Computed values

## Gd3SbO7 (Cmcm)
DFT-r2SCAN results
mean atoms-in-molecules (AIM) charge on Gd: 2.18 e
mean atoms-in-molecules (AIM) charge on Sb: 3.07 e
mean atoms-in-molecules (AIM) charge on O: -1.37 e

## Fe2CoPdPt4 (P4mm)
DFT-r2SCAN results
mean atoms-in-molecules (AIM) charge on Fe: 0.80 e
mean atoms-in-molecules (AIM) charge on Co: 0.61 e
mean atoms-in-molecules (AIM) charge on Pd: 0.07 e
mean atoms-in-molecules (AIM) charge on Pt: -0.57 e

## Ti2MnAl (P4/mmm)
DFT-r2SCAN results
mean atoms-in-molecules (AIM) charge on Ti: 1.06 e
mean atoms-in-molecules (AIM) charge on Mn: -1.29 e
mean atoms-in-molecules (AIM) charge on Al: -0.83 e

## Y2Ni2Si (C2/c)
DFT-r2SCAN results
mean atoms-in-molecules (AIM) charge on Y: 1.55 e
mean atoms-in-molecules (AIM) charge on Ni: -1.09 e
mean atoms-in-molecules (AIM) charge on Si: -0.92 e

## Na2BaAg2Sb2 (R-3m)
r2SCAN+rVV10 results
mean atoms-in-molecules (AIM) charge on Na: 0.80 e
mean atoms-in-molecules (AIM) charge on Ba: 1.33 e
mean atoms-in-molecules (AIM) charge on Ag: -0.35 e
mean atoms-in-molecules (AIM) charge on Sb: -1.11 e

## TiNb2Te6 (C2/m)
r2SCAN+rVV10 results
mean atoms-in-molecules (AIM) charge on Ti: 1.47 e
mean atoms-in-molecules (AIM) charge on Nb: 1.22 e
mean atoms-in-molecules (AIM) charge on Te: -0.65 e

## LaPd4Al8 (I4/mmm)
DFT-r2SCAN results
mean atoms-in-molecules (AIM) charge on La: 1.35 e
mean atoms-in-molecules (AIM) charge on Pd: -2.17 e
mean atoms-in-molecules (AIM) charge on Al: 0.92 e

## gamma′-NbCo3
DFT-r2SCAN results
mean atoms-in-molecules (AIM) charge on Nb: 1.20 e
mean atoms-in-molecules (AIM) charge on Co: -0.40 e

## CsUTe2Cl (P21/m)
r2SCAN+rVV10 results
mean atoms-in-molecules (AIM) charge on Cs: 0.82 e
mean atoms-in-molecules (AIM) charge on U: 1.89 e
mean atoms-in-molecules (AIM) charge on Te: -1.00 e
mean atoms-in-molecules (AIM) charge on Cl: -0.72 e

## Tl2GeSe2S (C2/m)
r2SCAN+rVV10 results
mean atoms-in-molecules (AIM) charge on Tl: 0.58 e
mean atoms-in-molecules (AIM) charge on Ge: 1.18 e
mean atoms-in-molecules (AIM) charge on Se: -0.75 e
mean atoms-in-molecules (AIM) charge on S: -0.85 e

## Cr2FeRhN (Pmm2)
DFT-r2SCAN results
mean atoms-in-molecules (AIM) charge on Cr: 1.00 e
mean atoms-in-molecules (AIM) charge on Fe: 0.74 e
mean atoms-in-molecules (AIM) charge on Rh: -1.11 e
mean atoms-in-molecules (AIM) charge on N: -1.63 e

## ZrSn(BO3)2 (R-3)
DFT-r2SCAN results
mean atoms-in-molecules (AIM) charge on Zr: 2.76 e
mean atoms-in-molecules (AIM) charge on Sn: 1.56 e
mean atoms-in-molecules (AIM) charge on B: 2.42 e
mean atoms-in-molecules (AIM) charge on O: -1.53 e